Simulation summary

Compound; Symmetry; Case; Method; Remark; Result
MgMn3SeTe3; C2; -; optPBE-vdW; -; net spin moment 0.00 μB per atom
BaSrZnTeO6; F-43m; -; DFT (PBEsol); -; enthalpy of formation -2.10 eV atom⁻¹
AlBiO2S; P4mm; -; DFT (PBEsol); -; "orientationally averaged effective hole mass (harmonic average) 0.540 mₑ; isotropic shear modulus μ (Hill approximation) 54.60 GPa; polycrystalline Young's modulus (Hill) 141.7 GPa; elastic stiffness c11 215.0 GPa; elastic stiffness c12 126.3 GPa"
AuRh2Zr; P4/mmm; -; rev-vdW-DF2; -; wavenumber of the lowest-lying optical phonon at the Brillouin zone centre (negative if imaginary) 123.1 1/cm
ordered Sn0.125Ge0.125Si0.75; P-42m; +2.4% equibiaxial strain in (001); r²SCANh; -; calculated lowest direct band-gap energy E_dir 0.772 eV
Hg2SiSe2S2; P1; -; DFT (PBEsol); -; electron band mass 0.15 mₑ
Pd5FeV2; I4/mmm; constrained to the Co2FePd5 lattice; r2SCAN meta-GGA; -; "DOS within ~0.2 eV of EF 0.924 states/eV per atom; spin polarization near the Fermi level -19.03 %; largest local spin magnetic moment μ_spin 3.524 μB"
Janus SnSSe; P3m1; ε_[11-20] = +3%, uniaxial; r²SCAN+D3(BJ); -; atomic volume 24.9 Å³/atom
ordered In0.25Ga0.5Al0.25As; Amm2; ε_[100] = -1%, uniaxial; HSE06 hybrid DFT; -; "lattice constant a 4.051 angstrom; cell length b 8.186 angstrom; unit-cell edge length c 11.65 angstrom; D_calc 4.994 g/cm^3; average distance from each atom to its closest neighbor 2.477 angstrom; minimum first-shell coordination distance d_min of Ga 2.445 angstrom"
Al2CuPt2; P3m1; -; DFT (PBEsol); -; "in-plane ρλ product 8.220 10⁻¹⁶ Ω m²; ρλ figure of merit for c-axis transport 16.23 10⁻¹⁶ Ω m²; Poisson's ratio (Hill) 0.406; polycrystalline longitudinal sound velocity 4.402 km s⁻¹; S-wave velocity of the polycrystalline material 1.753 km s⁻¹; elastic-constant Debye temperature TD 237.2 K"
Sc2Se3 (scandium(III) selenide); R-3m; -; optPBE-vdW; -; atomic volume 25.1 Å³/atom
ordered Mg0.25Zn0.25Cd0.5S0.5Se0.5; Pm; -; r²SCAN+rVV10; -; enthalpy of formation -0.98 eV atom⁻¹
NiPtS4; C2/m; -; r²SCAN+D3(BJ); -; atomic volume 17.0 Å³/atom
TiIn3Sc3Se8; R-3m; -; r2SCAN meta-GGA; -; "D_calc 4.942 g/cm^3; average distance from each atom to its closest neighbor 2.749 angstrom; lattice constant a 7.692 angstrom; unit-cell edge length c 22.80 angstrom; ⟨dNN⟩ (Ti site, 6-fold coordination) 2.609 angstrom"
NbRhCu4; F-43m; at 6 GPa; r²SCAN-L; -; atomic volume 12.5 Å³/atom
CdMg2CaO4; Cmmm; -; HSE06 hybrid DFT; doubtful: it includes the strain energy of another functional's geometry; enthalpy of mixing ΔH_mix from the Cmmm end members Mg3CdO4 and Ca3CdO4 113.9 meV/atom